Computed values

Crystal & Space group & Case & Method & Remark & Result \\
\hline
monoclinic ZrO$_2$ & #14 & $\mathrm{F_{O}}$–$\mathrm{Sr_{Zr}}$ pair, charge -1, on the O site with 3 Zr at 2.05 to 2.16 Å, atom: Sr with 6 O at 2.28 to 2.45 Å and 1 F at 2.31 Å, part of the defect & HSE06 ΔSCF on r2SCAN geometries & such values missed their lab check, which had only other elements & Sr 3d binding energy minus that of strontium substituting for zirconium in charge state -2 0.48 eV \\
monoclinic HfO$_2$ & - & $\mathrm{Si_{Hf}}$–$\mathrm{Sr_{Hf}}$ pair, charge -2, atom: Sr with 8 O at 2.27 to 3.13 Å, part of the defect & PBEsol ΔSCF on r2SCAN geometries & such values missed their lab check, which had only other elements & Sr 3d binding energy minus that of strontium substituting for hafnium in charge state -2 0.58 eV \\